Simulation summary

Task: estimate the LDA result for LaBS3 (P2_1/m) (remark: doubtful: it includes the strain energy of another functional's geometry).
Answer: E_form -1.37 eV atom⁻¹

Q: What does LDA give for Ca3PCl3 (Pm-3m)?
A: The B_0 is 50 GPa.

Task: estimate the r2SCAN result for a (100)-oriented Na3CrO4 surface (I-42m) (7.5-Å-thick slab).
Answer: ionization potential 3.52 eV

Q: What does r2SCAN+SOC give for the neutral C vacancy (VC) (site 1 of 2) in Zr5C4N (C2/m) (30-atom cell, chemical potentials of the pure elements)?
A: The E_f is 1.78 eV.

Task: estimate the r2SCAN+rVV10 result for lanthanum chromate(V) (LaCrO4) (P2_1/c) (remark: doubtful: it includes the strain energy of another functional's geometry).
Answer: E_form -2.88 eV atom⁻¹

Q: What does r2SCAN give for Sc3RhCo2 (P4/mmm)?
A: The spin polarization near the Fermi level is 19.92 % and the highest spin magnetic moment among all atomic sites is 1.124 μB.

Q: What does rVV10 give for a Hf substitutional on Zr (HfZr) (site 2 of 3) in Zr3S2Te4 (P3m1) (1/12 substitution) (remark: doubtful)?
A: The average DOS within approximately ±0.4 eV of the Fermi level is 0.331 states/eV per atom.

Q: What does r2SCAN give for an Al substitutional on Ge (AlGe) in Sc4GeS2 (P2_1/m) (1/4 substitution)?
A: The a-axis lattice constant is 3.690 angstrom, the lattice constant b is 12.30 angstrom, the lattice parameter c is 6.307 angstrom, the average bond length at the dopant site (6 nearest neighbors) is 2.877 angstrom and the ΔV/V (per-atom volumes) is 0.670 %.

Task: estimate the HSE06 result for a Cd substitutional on Au (CdAu) in Ba2Au (P-3m1) (1/9 substitution).
Answer: average DOS within approximately ±0.4 eV of the Fermi level 0.745 states/eV per atom

Task: estimate the r2SCAN+rVV10 result for a Co substitutional on Cu (CoCu) in cupric oxide (CuO) (P4_2/mmc) (1/16 substitution).
Answer: substitutional energy -1.93 eV

Q: What does optB88-vdW give for a (110)-oriented HfZr4C4N surface (I4/mmm) (9.3-Å-thick slab)?
A: The average DOS within approximately ±0.2 eV of the Fermi level is 0.170 states/eV per atom.

Task: estimate the AM05 result for a (110)-oriented Pt3Au surface (Pmmm) (11.4-Å-thick slab).
Answer: WF 5.63 eV

Task: estimate the r2SCAN+D3(BJ) result for the neutral Mg vacancy (VMg) (site 2 of 4) in Mg8YZn4 (C2/m) (52-atom host supercell).
Answer: average DOS within approximately ±0.4 eV of the Fermi level 0.328 states/eV per atom

Task: estimate the MS1 result for the neutral Cs vacancy (VCs) in CsKSiH6 (F-43m) (72-atom cell, chemical potentials of the pure elements) (remark: doubtful: it includes the strain energy of another functional's geometry).
Answer: E_f 3.72 eV

Q: What does PBEsol give for the (11-20) surface of HfZrAsP (P-6m2) (5.5 Å film)?
A: The WF is 4.08 eV.

Q: What does MS-PBEl give for a two-dimensional (2D) nanosheet of tin(II) bromide (SnBr2) (P-3m1) (2L)?
A: The ionization potential is 6.36 eV.

Task: estimate the r2SCAN result for a (110)-oriented Ta5Mo4Ni surface (P4/mmm) (4.5-Å-thick slab).
Answer: calculated band gap E_g 0.00 eV

Task: estimate the r2SCAN result for NaSr2RuO6 (P21/c).
Answer: highest spin magnetic moment among all atomic sites 0.617 μB

Task: estimate the HSE06 result for Ga substituting for Si in Y2RuFeSi2 (P-4m2) (1 in 8).
Answer: average DOS within approximately ±0.4 eV of the Fermi level 0.477 states/eV per atom

Task: estimate the HISS result for BaPt3Cu2 (P6/mmm).
Answer: average DOS within approximately ±0.4 eV of the Fermi level 0.215 states/eV per atom

Q: What does PBEsol give for a (010)-oriented LaO2 surface (C2/m) (4.1-Å-thick slab)?
A: The electron affinity is 1.15 eV.

Q: What does rVV10 give for a Hf substitutional on Ti (HfTi) (site 2 of 3) in MgTi5Ni6 (C2/m) (1/10 substitution) (remark: doubtful: it includes the strain energy of another functional's geometry)?
A: The substitutional energy is 0.02 eV.

Q: What does HISS+SOC give for a (11-20)-oriented Cd2HgO3 surface (R-3m) (6.8-Å-thick slab)?
A: The calculated smallest direct gap is 2.632 eV.

Q: What does MACE-MPA-0 (machine-learned potential) give for the neutral P vacancy (VP) in BaPdP (P-6m2) (24-atom cell, chemical potentials of the pure elements)?
A: The E_f is 1.87 eV.